Calculated properties

According to r2SCAN, PdV3C (#221) has a shear modulus μ of 121.5 GPa and a Young modulus of 305 GPa.
According to r2SCAN+rVV10, AcPdBi (F-43m) has a shear modulus μ of 29 GPa and a Young modulus of 76 GPa.
At the r2SCAN level, Ti4CN3 (#221) shows a shear modulus μ of 211 GPa and a Young modulus of 509 GPa.
According to r2SCAN, MoGaB (Cmmm) has a shear modulus μ of 99 GPa and a Young modulus of 249 GPa.
At the r2SCAN+U+rVV10 level, MnCsCl4 (#148) shows a shear modulus μ of 12 GPa and a Young modulus of 29 GPa.
According to r2SCAN, Be20Co2Mo (#227) has a shear modulus μ of 144 GPa and a Young modulus of 327 GPa.
In experiments on Li2O (Fm-3m), the Young's modulus is 140 GPa (ceramic). According to r2SCAN, Li2O (Pnma) has a shear modulus μ of 50.4 GPa and a Young modulus of 125 GPa.
According to r2SCAN, SrTiSiO5 (C2/c) has a shear modulus μ of 61 GPa and a Young modulus of 159 GPa.
According to PBE, sodium orthothioborate (#167) has a shear modulus μ of 10.9 GPa and a Young modulus of 28 GPa.
At the r2SCAN level, Hf2LiPTe2 (#164) shows a shear modulus μ of 39.8 GPa and a Young modulus of 98.3 GPa.
According to r2SCAN+rVV10, mercuric oxide (#148) has a shear modulus μ of 8 GPa and a Young modulus of 23 GPa.
At the r2SCAN level, BeEuGe (#194) shows a shear modulus μ of 58 GPa and a Young modulus of 133 GPa.
At the PBE level, Sn13Mg3 (#229) shows a shear modulus μ of 6 GPa and a Young modulus of 17 GPa.
According to r2SCAN+U, PaFeO4 (#109) has a shear modulus μ of 55 GPa and a Young modulus of 147 GPa.
At the r2SCAN+rVV10 level, CuAgTl2Te2 (#26) shows a shear modulus μ of 17 GPa and a Young modulus of 44 GPa.
According to r2SCAN, ReW2N3 (#123) has a shear modulus μ of 230 GPa and a Young modulus of 575 GPa.